According to r2SCAN meta-GGA, AgCa2Ge2 (space group #127) has an average interband ε₂ between 800 and 2500 nm of 20.

At the HSE06 hybrid DFT level, ZnY6Te5 (space group #12) shows a calculated band gap E_g of 0.00 eV.